Computed values

DFT (LDA) predicts that Ba3SSe2 in P-3m1 (remark: without LO-TO splitting) has a maximum zone-center phonon frequency (no LO-TO splitting) of 209 cm⁻¹.

rev-vdW-DF2 gives AgI4 in C2/m an atomic volume of 40 Å3/atom.

DFT-r2SCAN predicts that BiZnHf in I4/mmm has a density of 11.22 g/cm3, an avg. NN distance r_NN of 2.912 Å, an a of 4.342 Å, a lattice constant c of 14.22 Å and an average distance from the Hf site to its 12 nearest neighbors of 3.035 Å.

rVV10 predicts that GeH2I2 in C2/m (remark: doubtful: it relaxed to a cell whose proportions differ from the given one's by over 8%) has a CBM effective mass of 0.33 m_e.

PET-OMAD-S (machine-learned potential) predicts that IrPdGe in P4/nmm (+1% biaxial strain in the (100) plane) has an atomic volume of 15 Å3/atom.

MACE-MPA-0 (machine-learned potential) predicts that CoAg2Ru2 in R3m (remark: without LO-TO splitting) has a maximum zone-center phonon frequency (no LO-TO splitting) of 200 cm⁻¹.

r2SCAN+D3(BJ) predicts that Sn4CdMgO6 in Pm has an a of 5.669 Å, a cell parameter along the b axis of 3.966 Å, a lattice constant c of 9.249 Å, a density of 5.651 g/cm3, an avg. NN distance r_NN of 2.088 Å and a conventional unit-cell parameter β of 91.10 deg.

DFT-r2SCAN predicts that CdNi8 in I4/mmm has a density of 9.386 g/cm3, an avg. NN distance r_NN of 2.421 Å, an a of 7.613 Å, a lattice constant c of 3.553 Å and an average distance from the Cd site to its 12 nearest neighbors of 2.600 Å.

DFT-HSE06 gives Ta4VMn5 in P4/mmm (-1% biaxial strain in the (001) plane) a DOS within ~0.2 eV of E_F of 0.177 states/eV per atom, an E(ε) − E(0) of 5.215 meV atom⁻¹ and an average in-plane normal stress (+ tensile, − compressive) of -6.099 GPa.

DFT (LDA) predicts that BiSrCs in P4/nmm (at 2 GPa) has a CBM effective mass of 0.17 m_e.

DFT-HSE06 predicts that Yb3LiK2S6 in C2/m has an atomic volume of 24 Å3/atom.

In experiments on MgSnO3 (phase not stated), the optical gap is 3.38 eV (film, direct allowed, spray-deposited from 1:1 Mg:Sn solution, annealed at 500 C, Tauc plot). DFT-HSE06 predicts that MgSnO3 in P4/mbm has a theoretical band-gap energy of 3.2 eV.

r2SCAN+SOC gives NbAu3 in Pmmn a DOS within ~0.2 eV of E_F of 0.358 states/eV per atom.

DFT-PBEsol gives MnSrAs in P4/nmm (at 4.5 GPa) a c13 of 40.76 GPa, a c33 of 27.80 GPa, a c44 of 38.38 GPa, a largest local magnetic moment (spin contribution) of 1.876 μB, a Poisson's ratio (Hill) of 0.232 and a polycrystalline longitudinal sound velocity of 3.804 km s⁻¹.

DFT-HSE06 predicts that SnCuRhTi in F-43m (remark: doubtful: the gap is so narrow that the bands may be inverted) has a direction-averaged hole mass m_h (harmonic mean) of 0.603 m_e.

r2SCAN-L predicts that ZnCa3O in Pm-3m has an atomic volume of 22 Å3/atom.

HSE06+BSE gives SiS2 in P-3m1 (lattice fixed to that of SiSe2) an E_b (lowest direct exciton) of 0.395 eV.

DFT-PBEsol predicts that InGeSb in Cm has a density of 7.117 g/cm3, an avg. NN distance r_NN of 2.810 Å, an a of 6.388 Å, a cell parameter along the b axis of 5.653 Å, a lattice constant c of 8.222 Å and a conventional unit-cell parameter β of 103.6 deg.

DFT-PBEsol gives NiHfSr2O6 in P4/mmm (ε_biax = -2.25% in the (110) plane) a net magnetic moment μ of 0.0 Bohr magnetons per atom.

HISS predicts that Ti6MoCu in Pmmm has a theoretical band-gap energy of 0.0 eV.

MACE-MPA-0 (machine-learned potential) predicts that Hg2SeTe in I212121 has an energy measured from that of the P-4m2 ordering with an unlike-pair fraction of 33% of -2.226 meV atom⁻¹.

rVV10 predicts that C12H12N2Te2 in P-1 has a CBM effective mass of 0.99 m_e.

DFT-PBEsol gives Co3CrSb4 in P-3m1 (FM configuration) a DOS within ~0.4 eV of E_F of 0.678 states/eV per atom, a spin polarization near E_F of 3.14 % and a largest local magnetic moment (spin contribution) of 2.732 μB.

PET-OMat-S+D3(BJ) (machine-learned potential) predicts that InGa7Te2Se6 in P3m1 (+2.4% biaxial strain in the (0001) plane) has an atomic volume of 27 Å3/atom.